Crystal  Case  Method  Remark  Result
a shorted capacitor of polar (Pca21) Hf0.5Zr0.5O2 (111) between Ir(111) electrodes  6 cation planes thick, ordered alloy, fcc Ir strained to fit the film, abrupt single-domain model, polarization counted from cubic fluorite, at the interface that the polarization points toward  r2SCAN+rVV10  not checked against measurements  areal density of O(film)–Ir(electrode) contacts 6.6 per nm²; d_min(O_film–Ir_electrode) 2.03 Å; mean contact distance d(O_film–Ir_electrode) 2.08 Å; areal density of Zr(film)–Ir(electrode) contacts 15.5 per nm²; d_min(Zr_film–Ir_electrode) 2.88 Å; mean contact distance d(Zr_film–Ir_electrode) 3.31 Å
Pca2_1 HfO₂(111) ferroelectric capacitor with Ir(111) electrodes under short-circuit boundary conditions  6 cation planes thick, fcc Ir strained to fit the film, abrupt single-domain model, polarization counted from cubic fluorite, at the interface that the polarization points toward  r2SCAN+rVV10  not checked against measurements  areal density of O(film)–Ir(electrode) contacts 6.7 per nm²; d_min(O_film–Ir_electrode) 2.04 Å; mean contact distance d(O_film–Ir_electrode) 2.10 Å; areal density of Hf(film)–Ir(electrode) contacts 31.2 per nm²; d_min(Hf_film–Ir_electrode) 2.89 Å; mean contact distance d(Hf_film–Ir_electrode) 3.32 Å
IrAl(001)/KNbO₃(001)/IrAl(001) capacitor (P4mm film, Ir-terminated electrodes) under short-circuit boundary conditions  17 cation planes thick, ending in NbO2, CsCl-type IrAl strained to fit the film, abrupt single-domain model, at the interface that the polarization points toward  r2SCAN+rVV10  not checked against measurements; the electrode is strained by up to 6.1%  areal density of O(film)–Ir(electrode) contacts 12.7 per nm²; d_min(O_film–Ir_electrode) 2.11 Å; mean contact distance d(O_film–Ir_electrode) 2.11 Å; areal density of Nb(film)–Ir(electrode) contacts 25.4 per nm²; d_min(Nb_film–Ir_electrode) 2.81 Å; mean contact distance d(Nb_film–Ir_electrode) 2.81 Å
wurtzite ZnO(0001) film sandwiched between two Ir(111) electrodes under short-circuit boundary conditions  8 cation planes thick, fcc Ir strained to fit the film, abrupt single-domain model, at the interface that the polarization points away from  r2SCAN+rVV10  not checked against measurements  areal density of O(film)–Ir(electrode) contacts 11.1 per nm²; d_min(O_film–Ir_electrode) 2.17 Å; mean contact distance d(O_film–Ir_electrode) 2.18 Å; areal density of Zn(film)–Ir(electrode) contacts 3.7 per nm²; d_min(Zn_film–Ir_electrode) 2.63 Å; mean contact distance d(Zn_film–Ir_electrode) 2.63 Å
a shorted capacitor of tetragonal (P4mm) BaTiO3 (001) between Ir(001) electrodes  16 cation planes thick, ending in TiO2 below and BaO above, fcc Ir strained to fit the film, abrupt single-domain model, polarized away from the top interface, at the interface that the polarization points away from  r2SCAN+rVV10  not checked against measurements  areal density of O(film)–Ir(electrode) contacts 6.4 per nm²; d_min(O_film–Ir_electrode) 2.11 Å; mean contact distance d(O_film–Ir_electrode) 2.11 Å; areal density of Ba(film)–Ir(electrode) contacts 31.8 per nm²; d_min(Ba_film–Ir_electrode) 2.82 Å; mean contact distance d(Ba_film–Ir_electrode) 3.58 Å
a shorted capacitor of tetragonal (P4mm) PbTiO3 (001) between Ir-ended IrAl(001) electrodes  16 cation planes thick, ending in TiO2 below and PbO above, CsCl-type IrAl strained to fit the film, abrupt single-domain model, polarized away from the top interface, at the interface that the polarization points toward  r2SCAN+rVV10  not checked against measurements; the electrode is strained by up to 8.3%  areal density of O(film)–Ir(electrode) contacts 13.3 per nm²; d_min(O_film–Ir_electrode) 2.17 Å; mean contact distance d(O_film–Ir_electrode) 2.20 Å; areal density of Ti(film)–Ir(electrode) contacts 26.6 per nm²; d_min(Ti_film–Ir_electrode) 2.70 Å; mean contact distance d(Ti_film–Ir_electrode) 2.70 Å
tetragonal (P4mm) PbTiO₃(001) sandwiched between short-circuited Ir(001) electrodes  17 cation planes thick, ending in TiO2, fcc Ir strained to fit the film, abrupt single-domain model, at the interface that the polarization points away from  r2SCAN+rVV10  not checked against measurements  areal density of O(film)–Ir(electrode) contacts 13.3 per nm²; d_min(O_film–Ir_electrode) 2.04 Å; mean contact distance d(O_film–Ir_electrode) 2.04 Å; areal density of Ti(film)–Ir(electrode) contacts 26.6 per nm²; d_min(Ti_film–Ir_electrode) 2.98 Å; mean contact distance d(Ti_film–Ir_electrode) 2.98 Å
IrAl(001)/BaTiO₃(001)/IrAl(001) capacitor (P4mm film, Ir-terminated electrodes) under short-circuit boundary conditions  17 cation planes thick, ending in BaO, CsCl-type IrAl strained to fit the film, abrupt single-domain model, at the interface that the polarization points away from  r2SCAN+rVV10  not checked against measurements; the electrode is strained by up to 6.2%  areal density of O(film)–Ir(electrode) contacts 6.4 per nm²; d_min(O_film–Ir_electrode) 2.06 Å; mean contact distance d(O_film–Ir_electrode) 2.06 Å; areal density of Ba(film)–Ir(electrode) contacts 31.8 per nm²; d_min(Ba_film–Ir_electrode) 2.80 Å; mean contact distance d(Ba_film–Ir_electrode) 3.61 Å